First-principles data

## L10 CuAu
WC results
average DOS within approximately ±0.2 eV of the Fermi level: 0.308 states/eV per atom